Simulation summary

Task: estimate the r2SCAN+rVV10 result for the (131) surface of YSc2In3Se6 (space group C2/m) (ending in 2 Se over YSc2In3Se2).
Answer: surface energy 0.48 J/m^2